Simulation summary

tetragonal GeO2(100) on a FeSi(100) substrate was studied in r2SCAN+rVV10, where its work of separation W_sep equals 1.87 J/m2, its closest atomic contact across the interface equals 1.65 Å and its interface dipole potential equals 1.44 eV.
PtCoO2(0001) on a Fe3Al2Si4(010) substrate, fit 3 was studied in r2SCAN+rVV10, where its work of separation W_sep equals 5.93 J/m2, its closest atomic contact across the interface equals 2.28 Å and its work function of the film minus that of the substrate equals 0.345 eV.